When Ge substituting for As (6-fold site) in WAs2 in C2/m (1 in 24) is calculated with GGA-PBEsol, the density of states within about 0.4 eV of the Fermi level is 0.396 states/eV per atom. When a neutral magnesium self-interstitial in monoclinic Cd₅MgTe₆ in No. 3 (24-atom supercell, referenced to the pure elements) is calculated with HSE (remark: doubtful: it includes the strain energy of another functional's geometry), the formation energy is 2.33 eV. We ran SOGGA on tetragonal Pt₅Ni₃Si₈Ge₈ in No. 139 (remark: doubtful: it includes the strain energy of another functional's geometry) and found that its formation energy is -0.42 eV per atom. When an arsenic-on-palladium substitution in L12 Pd₃Ti (1-in-24 replacement) is calculated with LDA, the density of states within about 0.4 eV of the Fermi level is 0.944 states/eV per atom.